Calculated properties

Within r²SCAN, a Zn atom (bonded to 4 O; 2.34 Å from the defect) at interstitial H (charge +1; as a hydroxyl; nearest metals Zn at 2.3 Å, Zn at 2.4 Å, Zn at 2.4 Å, Zn at 2.5 Å and Zn at 2.9 Å) in amorphous In-Zn-O with In:Zn = 1:5 (remark: not checked against measurements; a learned potential made the glass; includes a lasting rearrangement of the glass; without the cell's charged background, about 0.2 eV higher per unit of positive charge; with the core hole its sign may differ) is found to have a Zn 1s BE shift (initial state only) vs. mean Zn BE of the defect-free film of -0.13 eV and a Zn 1s binding energy shift in the initial-state approximation, relative to the same atom without the defect of 0.12 eV.

One He atom in amorphous InGaZnO4 network (at one cell's bottleneck, in a ring of 3 Ga, 2 In, 1 Zn and 6 O atoms, centred 1.22 Å from the nearest atom of the undisturbed glass, closest contact He to O 2.02 Å) was studied in rev-vdW-DF2 on r2SCAN+rVV10 geometries (remark: not checked against measurements; a learned potential made the glass; bonds of the glass change), where its permeation barrier (highest point on the lowest-barrier path through the glass, relative to the free gas) equals 1.75 eV and its migration barrier from the lowest-energy site to the highest saddle point on the most favorable path through the glass equals 1.62 eV.

Within scalar-relativistic MP2, an isolated neutral As–Ba atom pair (lowest electronic state found, classical scattering by the repulsive part of the potential, by centre-of-mass energy) (remark: not checked against measurements; less sure, as one determinant describes the pair poorly) is found to have a momentum-transfer cross section at 100 eV of 5.30 Å² and a momentum-transfer cross section at 300 eV of 3.24 Å².

Within GGA-PBEsol, Ta substituting for Al at the (101)[010] symmetric tilt grain boundary in θ-CuAl2 (one solute atom per 0.92 nm²) (remark: not checked against measurements; a lower structure of the clean boundary exists) is found to have a minimum segregation energy over all sites, relative to a substitutional site in bulk CuAl2 (negative if bound) of -0.09 eV.